Cu (Fm-3m), N-O interstitial pair, 108-site supercell, pair separation 3.71 Å, 1 common host neighbor, N coordinated by 6 Cu and O by 6 Cu / r2SCAN (remark: not checked against measurements) / binding energy (positive if they attract) 0.079 eV
single Rh adatom on a free-standing pristine 1H-MoSe2 monolayer / r²SCAN+rVV10 (remark: this method missed its lab check) / binding energy (at its deepest site, against the free atom, positive if bound) 2.70 eV / energy relative to the free atom (at the transition state for passing through) -0.71 eV / energy relative to bulk Rh (at its deepest site) 3.09 eV / energy relative to bulk Rh (at the transition state for passing through) 5.08 eV
one Pt atom on free-standing monolayer 1H-WSe2 with one W vacancy / RPBE on r²SCAN+rVV10 geometries (remark: the same calculation in r2SCAN+rVV10 missed its lab check) / binding energy (at its deepest site, against the free atom, positive if bound) 6.41 eV / energy relative to the free atom (at the transition state for passing through) -6.30 eV / energy relative to an adatom on the pristine sheet (at its deepest site) -4.67 eV / energy relative to an adatom on the pristine sheet (at the transition state for passing through) -4.56 eV
one Ni atom on a free-standing graphene monolayer with a divacancy and 4 substitutional N at its rim / RPBE on r²SCAN+rVV10 geometries (remark: the same calculation in r2SCAN+rVV10 missed its lab check) / binding energy (at its deepest site, against the free atom, positive if bound) 6.74 eV / energy relative to an adatom on the pristine sheet (at its deepest site) -5.98 eV
Y single atom + 2 V_S (adjacent, both top layer) in free-standing 1H-WS2 monolayer / RPBE on r²SCAN+rVV10 geometries (remark: the same calculation in r2SCAN+rVV10 missed its lab check) / binding energy (at its deepest site, against the free atom, positive if bound) 4.53 eV / energy relative to the free atom (at the transition state for passing through) 1.46 eV / energy relative to an adatom on the pristine sheet (at its deepest site) -3.30 eV / energy relative to an adatom on the pristine sheet (at the transition state for passing through) 2.70 eV
one Co atom on free-standing monolayer h-BN with a single N vacancy / r²SCAN+rVV10 (remark: this method missed its lab check) / binding energy (at its deepest site, against the free atom, positive if bound) 4.91 eV / energy relative to the free atom (at the transition state for passing through) -1.76 eV / energy relative to bulk Co (at its deepest site) -0.02 eV / energy relative to bulk Co (at the transition state for passing through) 3.14 eV / energy relative to an adatom on the pristine sheet (at its deepest site) -4.16 eV / energy relative to an adatom on the pristine sheet (at the transition state for passing through) -1.00 eV
one Zn atom on free-standing graphene with a six-atom hole (one ring) / HSE06+rVV10 on r²SCAN+rVV10 geometries (remark: the same calculation in r2SCAN+rVV10 missed its lab check) / binding energy (at its deepest site, against the free atom, positive if bound) 3.75 eV / energy relative to an adatom on the pristine sheet (at its deepest site) -3.60 eV
Al (Fm-3m), Ru-O pair (Ru on Al's site and interstitial O), 108-site supercell / PBEsol on rescaled r²SCAN geometries (remark: not checked against measurements; takes r2SCAN's k-mesh correction, which is too large for this functional; may not be converged with the k-mesh) / binding energy (of the most stable configuration found, positive if they attract) 0.074 eV
one Rh atom on free-standing pristine monolayer h-BN, at 2% biaxial tension / rev-vdW-DF2 on r²SCAN+rVV10 geometries (remark: the same calculation in r2SCAN+rVV10 missed its lab check) / binding energy (at its deepest site, against the free atom, positive if bound) 1.47 eV / energy relative to the free atom (at the transition state for passing through) 4.06 eV
one Fe atom on suspended single-layer 1H-WSe2 with two vertically aligned Se vacancies, one per face / RPBE on r²SCAN+rVV10 geometries (remark: the same calculation in r2SCAN+rVV10 missed its lab check) / binding energy (at its deepest site, against the free atom, positive if bound) 2.79 eV / energy relative to the free atom (at the transition state for passing through) -0.96 eV / energy relative to an adatom on the pristine sheet (at its deepest site) -1.97 eV / energy relative to an adatom on the pristine sheet (at the transition state for passing through) -0.13 eV
one Sn atom on free-standing monolayer 1H-WS2 with two neighbouring S vacancies in the upper face / HSE06+rVV10 on r²SCAN+rVV10 geometries (remark: the same calculation in r2SCAN+rVV10 missed its lab check) / binding energy (at its deepest site, against the free atom, positive if bound) 3.44 eV / energy relative to the free atom (at the transition state for passing through) 2.51 eV / energy relative to an adatom on the pristine sheet (at its deepest site) -2.45 eV / energy relative to an adatom on the pristine sheet (at the transition state for passing through) 3.49 eV
one In atom on suspended single-layer 1H-WSe2 with two adjacent Se2 double vacancies, each an empty column / rev-vdW-DF2 on r²SCAN+rVV10 geometries (remark: the same calculation in r2SCAN+rVV10 missed its lab check) / binding energy (at its deepest site, against the free atom, positive if bound) 2.36 eV / energy relative to an adatom on the pristine sheet (at its deepest site) -1.65 eV
one Ru atom on free-standing monolayer 1H-WSe2 with two neighbouring Se vacancies in the upper face / r²SCAN+rVV10 (remark: this method missed its lab check) / binding energy (at its deepest site, against the free atom, positive if bound) 5.27 eV / energy relative to the free atom (at the transition state for passing through) -1.34 eV / energy relative to bulk Ru (at its deepest site) 1.40 eV / energy relative to bulk Ru (at the transition state for passing through) 5.33 eV / energy relative to an adatom on the pristine sheet (at its deepest site) -3.09 eV / energy relative to an adatom on the pristine sheet (at the transition state for passing through) 0.84 eV
Li single atom + 21.8° 5/7 tilt GB (B-B bonds) in free-standing h-BN monolayer / r²SCAN+rVV10 (remark: this method missed its lab check) / binding energy (at its deepest site, against the free atom, positive if bound) 0.87 eV / energy relative to the free atom (at the transition state for passing through) 1.73 eV / energy relative to bulk Li (at its deepest site) 0.75 eV / energy relative to bulk Li (at the transition state for passing through) 3.35 eV / energy relative to an adatom on the pristine sheet (at its deepest site) -0.72 eV / energy relative to an adatom on the pristine sheet (at the transition state for passing through) 1.88 eV
single Au adatom on free-standing pristine graphene / HSE06+rVV10 on r²SCAN+rVV10 geometries (remark: the same calculation in r2SCAN+rVV10 missed its lab check) / binding energy (at its deepest site, against the free atom, positive if bound) 0.31 eV / energy relative to the free atom (at the transition state for passing through) 10.85 eV
Ru (P63/mmc), Al_Ru-H_i pair, 2.02 Å pair in a 96-site cell, 4 host atoms common to both first shells, H–Ru coordination number 5 / RPBE on rescaled r²SCAN geometries (remark: not checked against measurements) / binding energy (positive if they attract) -0.057 eV